{"formula": "SiO₂(101) (α-cristobalite, 4.9 single silanols/nm²)", "case": "band of the torsion of CH3 bonded to N (3 modes per cell) at the reacting site after the step O-H* + HfCp(NMe2)3 → O-Hf(C5H5)(NMe2)2* + HNMe2, 1.6 nm² per periodic cell", "xc": "r²SCAN+rVV10", "remark": "the product may have lower forms; less sure, as it couples to atoms that were held", "participation of the named motion in the band [%]": 48}
{"formula": "clean (2 × 1) Si(001) surface", "case": "band of the skeletal bend at C bonded to four Si (mixed with the motion of the slab's own bonds; symmetric Si-C stretch of C bonded to four Si; one mode per cell) at the reacting site after the step SiH2Cl2(g) → SiHCl2* + H* (at the two atoms of one dimer (bare Si and bare C)), 2.4 nm² per periodic cell", "xc": "r²SCAN+rVV10", "remark": "the product may have lower forms", "participation of the named motion in the band [%]": 36}